Simulation summary

Ti2TaMo6 [C2/m], (010) surface, 6.6 Å film
functional: r²SCAN
density of states N(E) averaged over approximately E_F ± 0.2 eV: 1.083 states/eV per atom

CuFeCoGe₂ [P2/c], copper-site nickel, 1 in 6
functional: PBEsol
density of states N(E) averaged over approximately E_F ± 0.4 eV: 0.680 states/eV per atom